Calculated properties

At the rev-vdW-DF2 level, the surface reaction CoH(PF3)_ads → Co(PF3)_ads + H_ads on single-crystal Co(0001) shows a Co-H bond length in the transition state (breaking bond) of 2.02 Å, a ν_imag of the transition state (magnitude, slab frozen) of 381 cm-1, a transition-state net Bader charge of the adsorbate of -0.20 e and a ZPE difference between transition state and initial state of -0.03 eV.